Simulation summary

| crystal | space group | system | method | remark | result | experiment |
|---|---|---|---|---|---|---|
| rocksalt lithium iodide | - | (110) face, 4.3 Å thick film | r2SCAN+D3(BJ) | - | electron affinity 1.8 eV | LiI (Fm-3m): electron affinity 1.4 eV |
| hexagonal Mg-Ga compound MgGa₃ | P6₃/mmc | substitutional aluminum on the magnesium site (Al_Mg), site fraction 1/6 | AM05 | doubtful: it includes the strain energy of another functional's geometry | substitution energy 0.6 eV | - |
| wurtzite zinc telluride | P6₃mc | (101̄0) face, 11.1 Å thick film | HSE06@PBE | - | ionization potential 5.6 eV | ZnTe (F-43m): ionisation energy 5.79 eV |
| rhombohedral chromium silicon telluride | R3̄ | 2D sheet, 2-layer stack | HSEsol | - | largest spin moment on one atom 3.422 μB | - |
| orthorhombic Cu-Sn compound Cu₃Sn | Pmmn | (100) face, 8.7 Å thick film | GGA-PBE | - | surface energy 0.8 J/m2 | - |
| orthorhombic Si₅C | Imm2 | neutral carbon-on-silicon antisite (C_Si) (next to 2 C), 30-atom cell, Si-rich growth conditions | GGA-PBEsol | - | formation energy 2.5 eV | - |
| orthorhombic calcium orthostannate | Pbam | (100) face, 8.6 Å thick film | GGA-PBEsol | - | electron affinity 3.9 eV | - |
| AgInS2 | Pna21 | (010) surface, 8.2 Å film | WC | - | electron affinity 4.7 eV | - |